Calculated properties

Within r²SCAN+rVV10, NaMnAs (P4/nmm) (substrate: InP(001)) is found to have a strain at the best simple match to InP(001) of 0.2 %, a strain at the best match to InP(001) that keeps its symmetry of 0.2 %, a strain at the best simple match to InP(001) that keeps its symmetry of 0.2 % and a smallest cell that fits InP(001) within 2% of 17 Å².